DFT results

MnPd in Pm-3m | PBE0 (remark: in its own antiferromagnetic order) | magnetization M 0.00 μ_B/atom
1T-CrTe2 in P-3m1 | r²SCAN+rVV10, corrected for spin-orbit coupling | ΔE_f -0.37 eV atom⁻¹
Sr2(VO)3(SeO3)5 in Pnma | r²SCAN+U (remark: in its own antiferromagnetic order) | magnetization M 0.00 μ_B/atom
orthorhombic FeDyO3 | revPBE (remark: in its own antiferromagnetic order; 4f moments left out) | magnetization M 0.00 μ_B/atom